Computed values

Within r2SCAN on HSE06 geometries, Be on Ga's site next to Be on Ga's site in wurtzite GaN (P63mc) (charge -1, spin 1/2, about Cs symmetry, nucleus: N with 1 Be at 1.83 Å and 3 Ga at 1.93 Å, 2.76 Å from the atom with the most spin) is found to have a ¹⁴N NQCC of -0.69 MHz and a net unpaired spin inside the atomic Voronoi polyhedron of 0.067 electrons.
Within RPBE on rescaled r2SCAN geometries, N at a vacancy trap site in tantalum metal (Ta) (Im-3m) (N coordinated by 6 Ta) (remark: not checked against measurements) is found to have a binding energy E_b between the vacancy and the N interstitial (zero-point vibrations omitted, positive if binding is favourable) of 0.30 eV and a N–vacancy binding energy (relative to interstitial N, positive for attraction, with r2SCAN ZPE correction) of 0.30 eV.
An ordered monolayer of the phosphonic acid C7H9O3P (R-PO(OH)2 → RPO3H* + ½ H2, R = benzyl) on bare RuAl(110) was studied in rev-vdW-DF2 (remark: not checked against measurements; r2SCAN+rVV10's magnetism here may be an artefact; a small difference, which magnifies errors), where its ΔE per added molecule (3.19 → 3.99 molecules/nm², ΔE < 0 favorable) equals -2.0 eV.
A Ga atom (neighbours O at 1.80, 1.80 and 1.85 Å; nearest metal Ga at 3.18 Å; 1.88 Å from the defect) at an O vacancy with one H 3.7 Å away (charge 0; as H on metal; the missing O was bonded to 3 Ga; the metals nearest to the vacant site are Ga at 1.8 Å, Ga at 1.9 Å, In at 2.7 Å, Ga at 2.9 Å and Ga at 3.8 Å) in amorphous oxide of In and Ga in the atomic ratio 1:2 was studied in LAK on r2SCAN geometries (remark: a learned potential made the glass; this form is never the stable one in HSE06), where its local s spin magnetization inside the PAW sphere equals 0.012 electrons, its α minus β p-electron population in the atom's PAW sphere equals 0.019 electrons and its d-orbital spin population in the atom's PAW sphere equals 0.009 electrons.
Within PBEsol (partly with r2SCAN force constants) + T-matrix and Boltzmann transport, interstitial Ru in silicon-I (charge state 0, 2 unpaired spins) (remark: the same calculation in r2SCAN missed its lab check; leaves out scattering by the defect's spin or reorientation; from a small supercell, whose images affect the defect strongly) is found to have a κ_L at 300 K with 1 × 10¹⁷ defects/cm³ of 131 W/(m K), a k_L (300 K, defect conc. 1e18 cm⁻³) of 126 W/(m K), a lattice heat conductivity for 1 × 10¹⁹ defects per cubic centimeter at 300 K of 103 W/(m K) and a lattice heat conductivity for 1 × 10²⁰ defects per cubic centimetre at 300 K of 56.4 W/(m K).
gaseous MoH2F3 (name: trifluorodihydridomolybdenum) was studied in binary-encounter-Bethe (BEB) theory on G0W0 levels//ωB97X-D3(BJ) (remark: not checked against measurements), where its maximum total electron ionization cross section σ_max equals 9.04 Å² and its incident electron energy at maximum ionization cross section equals 102 eV.
Within r2SCAN on HSE06 geometries, the N–N complex (N_O–N_O) in tetragonal rutile stannic oxide (charge +1, spin 1/2, about C1 symmetry, nucleus: O with 3 Sn at 2.04 to 2.10 Å, 2.68 Å from the atom with the most spin) (remark: this charge is never the stable one) is found to have an electric quadrupole interaction constant eQV_zz/h of O-17 of 6.15 MHz and a net unpaired spin inside the atomic Voronoi polyhedron of 0.041 electrons.
a bilayer of MoSiGeN4 (N-Ge-N-Mo-N-Si-N from the bottom) on MoSi2N4 in AbBcBbA BcCaCcB stacking (sites labeled bottom to top, uppercase for anions and lowercase for cations, strained to the same lattice parameter) was studied in DFT-LDA (remark: not checked against measurements), where its valence band edge E_v relative to the vacuum above the top surface equals -4.760 eV and its conduction-band minimum (CBM) measured from the upper-surface vacuum level equals -3.921 eV.
the product complex of the gas-phase ligand exchange Rh(acac)(cod) + SiH(CH3)3 → RhH(cod) + Si(CH3)3(OC(CH3)(CHC(CH3)(O))) (singlet; acac: acetylacetonate, cod: 1,5-cyclooctadiene) was studied in ωB97X-D3(BJ), where its Rh–O distance (bond broken in the reaction) equals 2.92 angstrom, its bond order (Mayer) of the Rh–O bond broken on going from reactants to products equals 0.09, its Si–H distance (bond broken in the reaction) equals 3.35 angstrom, its bond order (Mayer) of the Si–H bond broken on going from reactants to products equals 0.00, its distance between the Rh and H atoms that become bonded in the reaction equals 1.57 angstrom and its Rh–H Mayer BO (bond made in the reaction) equals 0.83.
A surface O atom (bonded to Si, and to Si of the adsorbate; 0.3 Å below the adsorbate-free surface's top heavy atom) beside the adsorbed product of the step O-Si(OEt)3* → O-SiH(OEt)2* + MeCH=O (earlier: Si(OEt)4 binds at O-H and loses OEt as EtOH) on silanol-terminated SiO₂ (α-cristobalite, (101) face) with 4.9 single ≡Si–OH sites per nm² (at a coverage of 0.61/nm²) was studied in PBEsol ΔSCF on r2SCAN+rVV10 geometries (remark: its lab check passed, but had no case like this; the product may have lower forms), where its O 1s core-level binding energy (CLBE, from the surface's pre-adsorption vacuum level, aligned to one measured peak) equals 538.14 eV and its O 1s binding energy shift relative to the substrate peak equals 0.20 eV.
The etch step SOCl2(g) → Cl (on 1 Hf) + SOCl (on 1 Hf and 1 O), with the surface's O-Hf formed, and Hf-O parted (SOCl2 breaking its S-Cl bond) on bare amorphous HfO2 (1.19 nm² cell) was studied in HSE06-D3(BJ)//r2SCAN+rVV10 (remark: not checked against measurements; one patch of a glass that a learned potential made), where its intrinsic barrier from the adsorbed state equals 0.39 eV, its transition-state energy relative to the separated reactants equals -1.08 eV and its reverse activation barrier, E_a,rev equals 1.96 eV.
Within binary-encounter-Bethe (BEB) theory on G0W0 levels//ωB97X-D3(BJ), gaseous SiF4(PMe3) (name: tetrafluoro(trimethylphosphine)silicon) (remark: not checked against measurements) is found to have a total electron-impact ionization cross section at 100 eV of 18.8 Å², a total electron-impact ionization cross section at 200 eV of 15.9 Å², a total electron-impact ionization cross section at 500 eV of 9.82 Å² and a total electron-impact ionization cross section at 1000 eV of 6.08 Å².
The Cl–Ti complex (Cl_C–Ti_Si) in 4H-silicon carbide (P6₃mc) (4H polytype, charge -1, spin 1, on the quasi-cubic site of C and the quasi-cubic site of Si, about Cs symmetry, nucleus: Si with 3 C at 1.82 to 1.84 Å and 1 Cl at 2.22 Å, 3.8 Å from the atom with the most spin, mean of 2 alike) was studied in HSE06 hybrid DFT, where its net unpaired spin inside the atomic Voronoi polyhedron equals 0.025 electrons, its integrated s spin density inside the atomic PAW sphere equals 0.004 electrons, its net p-electron spin within the atom's projector augmented-wave sphere equals 0.009 electrons and its d-orbital spin population in the atom's PAW sphere equals 0.002 electrons.
gaseous ScH(NEtMe)2⁻ (doublet, anion of: bis(ethylmethylamido)hydridoscandium) was studied in ωB97X-D3(BJ), where its ZPE equals 6.074 eV.
the splitting of surface-bound Si₂H₆ into adsorbed SiH₃SiH₂ and one hydrogen adatom on the silicon-terminated (112) face of tetragonal WSi₂ precovered with 16.9 fluorine atoms per square nanometer (in-plane cell area 1.24 nm²) was studied in r2SCAN+rVV10//rev-vdW-DF2 (remark: the same calculation in rev-vdW-DF2 missed its lab check on clean surfaces' barriers; the layer has a lower arrangement that the search missed; the surface itself rearranges; counts from the reactant's rearranged layer; the top may be too high, as its layer is in a higher form than the reactant's; may include a further rebuilding of the surface; it binds differently on the clean surface), where its ΔΔE_TS (covered − clean, each vs. gas phase) equals 1.14 eV.
Within HSE06 on r2SCAN geometries, an O atom (bonded to 3 Ga; 3.87 Å from the defect) at interstitial H (charge -1; as H on metal; nearest metals In at 1.8 Å, In at 2.1 Å, Ga at 2.7 Å, In at 3.2 Å and Ga at 3.4 Å) in amorphous oxide of In and Ga in the atomic ratio 1:1 (remark: such values missed their lab check; a learned potential made the glass; usually not the lowest form at this charge; includes a lasting rearrangement of the glass) is found to have a C_Q(¹⁷O) of 3.69 MHz.
Nb on Mg's site in MgO (Fm-3m) (neutral, 3 unpaired electrons) was studied in PBEsol (partly with r2SCAN force constants) + T-matrix (remark: not checked against measurements; leaves out scattering by the defect's spin or reorientation), where its lowest-lying phonon scattering resonance frequency, phase-shift derived, sharp or broad equals 6.1 THz.
Within B3LYP-D4/C-PCM, the intermediate that forms as H₃PO₄ cleaves the Ti–O bond of an aqueous Ti(OH)₃-OTi(OH)₃ cluster representing TiO₂ (4 further explicit waters, etchant at 1 mol/L, a path on which the metal first binds the new group; at this point: with the bond whole and a new group other than water on the metal) is found to have a Ti-O bond distance (bond to the leaving group) of 1.855 angstrom.
Within DFT (PBEsol), W_Al at the Al₃Sc(111)//Ti(0001) CSL interface (1 solute per 0.87 nm², 1:4 surface unit cell match, twist angle 0°, Ti strain -1.6% and -1.6%) (remark: the same calculation in r2SCAN missed its lab check; an idealized interface, with no sites tried inside the Ti; the conductor would break within itself first) is found to have a ΔW_sep per solute atom (Rice-Wang), solute on the Ti fracture surface, negative for embrittlement of 2.46 eV.
An O atom (bonded to 3 In; 2.77 Å from the defect) at interstitial H (charge -1; as H on metal; nearest metals In at 1.9 Å, In at 2.0 Å, In at 2.8 Å, In at 3.0 Å and In at 3.3 Å) in amorphous In2O3 was studied in r2SCAN meta-GGA (remark: such values missed their lab check; a learned potential made the glass; usually not the lowest form at this charge), where its C_Q(¹⁷O) equals 4.58 MHz and its electric field gradient asymmetry parameter equals 0.74.
Within HISS, Ge on Al's site next to a vacancy of O in α-Al2O3 (R-3c) (net spin 0 μB at charge -1 and 1 μB at charge -2) (remark: such values missed their lab check) is found to have a Franck-Condon photoionization energy for electron release from charge -2 of 3.84 eV and a vertical PL energy, valence band hole captured by the defect at q = -2 of 5.61 eV.
Within r2SCAN meta-GGA, Ir on Sc's site in ScAl7N8 (Cm) (an ordered alloy) (remark: the spin is unsure) is found to have a m_loc(Ir), q = -2, PAW-sphere projection of 1.14 Bohr magnetons and a m_loc(Ir), q = -3, PAW-sphere projection of 0.53 Bohr magnetons.
Within r2SCAN-D4//ωB97X-D3(BJ), the gas-phase ligand exchange Co(acac)2 + SiH₂I₂ → Co(acac)I + SiH₂IOC(CH₃)(CHC(CH₃)(O)) (acac: acetylacetonate) (remark: not checked against measurements) is found to have a ΔH≠ at T = 298 K, quartet spin surface, step 1 of 2, relative to separated reactants of 6.9 kJ/mol.
gaseous Ni(CO)2(SMe2) (name: dicarbonyl(dimethyl sulfide)nickel) was studied in G0W0@ωB97X-D3(BJ)//ωB97X-D3(BJ) (remark: not checked against measurements), where its vertical ionization energy from occupied level 1 (counted from the HOMO, degenerate levels as one) equals 7.3 eV, its vertical ionization energy from occupied level 2 (counted from the HOMO, degenerate levels as one) equals 7.4 eV, its vertical ionization energy from occupied level 3 (counted from the HOMO, degenerate levels as one) equals 7.5 eV, its vertical ionization energy from occupied level 4 (counted from the HOMO, degenerate levels as one) equals 7.5 eV, its vertical ionization energy from occupied level 5 (counted from the HOMO, degenerate levels as one) equals 7.9 eV and its vertical ionization energy from occupied level 6 (counted from the HOMO, degenerate levels as one) equals 10.1 eV.
The band of the antisymmetric deformation of CH3 bonded to N (the higher in wavenumber of 2 such; 2 modes per cell) at the reacting site after the step SiMe3(NMe2) → SiMe3* + NMe2* on bare Mo(110) (1.1 nm² cell) was studied in r2SCAN+rVV10 (remark: not checked against measurements; the product may have lower forms), where its IR intensity per cell with the field normal to the surface equals 6.5 km/mol.
Interstitial H in α-quartz GeO2 (P3121) (charge +1, C1 symmetry) was studied in HSE06 at r2SCAN's lattice, where its H–O bond length at the defect equals 0.988 angstrom and its d(H···O) from the defect H to the closest acceptor it faces equals 2.002 angstrom.
Within r2SCAN+rVV10, the band of the rock of CH3 bonded to N (mixed with the antisymmetric N-C stretch of CH3 bonded to N; the 3rd highest in wavenumber of 4 such; 5 modes per cell) at the reacting site after the step Hf(NMe2)4 → Hf(NMe2)3* + NMe2* on Ir(111) (clean) (in-plane cell area of 1.0 nm²) (remark: not checked against measurements; the product may have lower forms) is found to have an IR intensity per cell with the field normal to the surface of 0.2 km/mol.
Within DD-PBE0 on HSE06 geometries, a Ni dopant on a Zr site in monoclinic zirconium dioxide (P2₁/c) (charge +1, spin 1/2, about C1 symmetry, nucleus: Zr with 7 O at 2.04 to 2.26 Å, 4.23 Å from the atom with the most spin) (remark: hardly checked against measurements for such a metal; a lower, rearranged state exists; the isotropic part is numerically unsure by about 3 MHz; the isotropic part lacks core polarization) is found to have a ⁹¹Zr isotropic hyperfine coupling constant of -0.69 MHz.
the aqueous cleavage of the Si-Ge bond of SiH-Ge at a corner of a ten-atom cage cut from silicon and capped with H, as on a (111) face, with Si elsewhere (a cluster model of SiGe) by F⁻ (extra explicit waters: 3, etchant: 1 M, mechanism: associative) was studied in LC-ωPBE-D3(BJ)/SMD//B3LYP-D4 (remark: this method missed its lab check; no saddle was found, so a constrained structure stands in for it), where its ΔG_TS2 relative to the free reactants (Si-Ge breaking, T = 25 °C) equals 111.0 kJ/mol and its free energy of the Si–O bond-forming transition state TS3 relative to the isolated reactants at 25 °C equals 114.2 kJ/mol.
An ordered monolayer of the carboxylic acid C8H8O2 (R-COOH → RCOO* + H*, R = benzyl, H* on a surface anion) on adsorbate-free wurtzite-structure ZnO(10-10) (surface density 3.98 molecules per nm², 2 in each cell) was studied in r2SCAN+rVV10 on rev-vdW-DF2 geometries (remark: not checked against measurements), where its ΔE_rxn per molecule (vs uncoated surface + gas, negative if favourable) equals -2.71 eV.
Within r2SCAN meta-GGA, the Te–vacancy complex (Te_As–V_As) in zinc blende aluminum arsenide (ground-state structure at each charge state q) (remark: the pair may not be bound; not checked against measurements) is found to have a P_min (q = +2, E_F at VBM), lowest principal value of the elastic dipole tensor P_ij (P > 0 for expansion) of -3.2 eV, a median eigenvalue of P_ij for q = +2 and E_F = E_v (positive = lattice expansion) of 3.7 eV and a P_max(q = +2, E_F = E_VBM), largest eigenvalue of the elastic dipole tensor (positive = expansion) of 4.7 eV.
gaseous Rh(Me-amd)(CO) (name: carbonyl(N,N'-dimethylacetamidinato)rhodium) was studied in G0W0@ωB97X-D3(BJ)//ωB97X-D3(BJ) (remark: not checked against measurements), where its vertical ionization energy from occupied level 1 (counted from the HOMO, degenerate levels as one) equals 7.2 eV, its vertical ionization energy from occupied level 2 (counted from the HOMO, degenerate levels as one) equals 8.0 eV, its vertical ionization energy from occupied level 3 (counted from the HOMO, degenerate levels as one) equals 9.0 eV, its vertical ionization energy from occupied level 4 (counted from the HOMO, degenerate levels as one) equals 9.0 eV, its vertical ionization energy from occupied level 5 (counted from the HOMO, degenerate levels as one) equals 10.4 eV and its vertical ionization energy from occupied level 6 (counted from the HOMO, degenerate levels as one) equals 11.6 eV.